First-principles data

* orthorhombic CaZrO3: r²SCAN elongation of the equilibrium crystal habit 1.04, flatness of the Wulff construction 1.01, Wulff area ratio A_{hkl}/A_total for the dominant form 43 %, weighted surface energy of the Wulff shape 1.36 J/m², E_form (5 nm NP) -3.455 eV per atom, sphericity of the Wulff shape 0.939
* P2 Pd3 Sr1(20-1) in C2/m, monoclinic: RPBE surface energy γ 0.65 J/m²
* perovskite CaNbO3(012): r²SCAN+rVV10 (remark: perhaps lowered by a distortion) surface energy γ 1.50 J/m²
* N3 Sr2 V1 in C2/c, monoclinic: HSE06 calculated energy band gap 2.54 eV
* Ga2 Sc1 in Imma, orthorhombic: r²SCAN average energy of a set of vacancies 1.22 eV
* Al15 Ir24 La8 Si1 in Cmm2, orthorhombic: r²SCAN theoretical density 12.20 g/cm³, energy above the lowest-energy combination of other phases 43 meV atom⁻¹, energy of cohesion 6.36 eV per atom, density of states at the Fermi level 0.53 per eV per atom
* Rb2PbO2 in P-1: G0W0 with spin-orbit coupling calculated energy band gap 3.47 eV
* rock-salt InP in Fm-3m, interstitial O: r²SCAN (remark: sensitive to the k-mesh) interstitial oxygen binding energy 2.23 eV